Simulation summary

Calculations on Ba2Sc2Ag2S4TeSe (Amm2, no. 38) with vdW-DF (remark: doubtful: it includes the strain energy of another functional's geometry) yield an energy relative to the composition-weighted average of BaScAgS2Se and BaScAgS2Te in their Cmcm forms of 5.830 meV per atom.